DFT results

Co2CuAg (space group Pmm2, #25)
functional: SCAN
remark: doubtful: it includes the strain energy of another functional's geometry
energy relative to the composition-weighted average of CoAg and CoCu in their P-6m2 forms: 34.60 meV atom⁻¹

Na6S5O (space group P31m, #157)
functional: GGA-PBEsol
highest Γ-point phonon frequency of the simulation cell: 675.0 cm⁻¹